Calculations on CH3CH2CH2 adsorbed on Rh(211) with optB88-vdW//rev-vdW-DF2 (remark: the same calculation in rev-vdW-DF2 missed its lab check) yield a formation energy referenced to gas-phase CH4 and H2 of 1.11 eV.
With DFT-HSE06, we obtain for a hole-induced peroxide defect (self-trapped holes, net charge +2) in amorphous InGaZnO4 generated by melt quenching at 270 K/ps (on atoms within a few Å of an O site at the top of the valence band, originally bonded to Zn at 1.95 Å, In at 2.10 Å, Ga at 2.12 Å, Ga at 2.13 Å, Fermi level at the conduction band minimum, against the perfect film) (remark: a learned potential made the glass; not checked against measurements, and a related check on crystals missed; one site in one model; includes a lasting rearrangement of the glass) a ΔEf (charge +2) of 3.35 eV.
Calculations on CH adsorbed on Ir(111) precovered with 5.8 CH per nm² (1.03 nm² cell) with RPBE//rev-vdW-DF2 (remark: the same calculation in rev-vdW-DF2 missed its lab check on clean surfaces) yield a formation energy referenced to gas-phase CH4 and H2 of 1.18 eV and a change in adsorption energy relative to the clean surface (positive = weaker binding) of 0.35 eV.
Calculations on CHOH/Mo(110) with 1.7 preadsorbed C6H5C2H5 per nm² (1.75 nm² cell, PhEt: ethylbenzene) with rev-vdW-DF2 (remark: this method missed its lab check on clean surfaces; the search may have missed a lower arrangement of the layer) yield a ΔE_form with CH4, H2O and H2 gases as the energy reference of 1.07 eV.
With RPBE//rev-vdW-DF2, we obtain for Ru(cyclo[CCHCHCHCH])Cp adsorbed on Ru(10-11) (remark: the same calculation in rev-vdW-DF2 missed its lab check) a formation energy referenced to solid Ru and gas-phase CH4 and H2 of 11.57 eV.